First-principles data

DFT-PBEsol predicts that Co4HfNbSi4 in Cmmm (+0.8% uniaxial strain along [100]) (remark: without LO-TO splitting) has a highest zone-center phonon of 549 cm-1.
GLLB-SC gives ordered Hf0.5Zr0.5O2 in P-4m2 (strained +3% in shear between [001] and [110]) a calculated smallest direct gap of 7.528 eV.
DFT-PBEsol predicts that AlBP2 in P3m1 (+0.5% uniaxial strain along [1-100]) has a volume of 16 Å³/atom.
DFT-r2SCAN predicts that BaRh2Sn in R-3m has a lattice constant a of 4.575 Å, a lattice constant c of 16.77 Å, a density of 7.567 g/cm³, a mean distance to the nearest neighbour of 2.788 Å, a shortest distance from Ba to its first shell of neighbours of 3.155 Å and a longest distance from Ba to its first shell of neighbours of 3.155 Å.
LDA (VWN) predicts that CdAgZn in P-6m2 has a density of states within about 0.2 eV of the Fermi level of 0.241 states/eV per atom and a mean Fermi velocity of 11.46 10⁵ m/s.
DFT-r2SCAN gives Mn3Al in Fm-3m (remark: not the ground state; doubtful) a density of states within about 0.2 eV of the Fermi level of 0.500 states/eV per atom, a spin polarisation near the Fermi level of 40.23 % and a largest spin moment on one atom of 3.398 μB.
GAM predicts that BaZn2GaSn in Fmm2 has a volume of 26 Å³/atom.
r2SCAN+rVV10 gives 2H-MoTe2 in P63/mmc a lowest optical phonon at the zone centre (negative if imaginary) of 23.74 cm⁻¹.
PET-OMat-S (machine-learned potential) predicts that PdSnSb in F-43m has a volume of 24 Å³/atom.
DFT-r2SCAN gives W3Rh5 in Amm2 (pressure: 3 GPa) (remark: without LO-TO splitting) a highest zone-center phonon of 252 cm-1.
DFT-HSE06 gives Ag2SbTe in P-6m2 a formation energy of 0.1 eV/atom.
HSE03+SOC gives LaRuGe in P6_3/mmc a calculated band gap of 0.0 eV.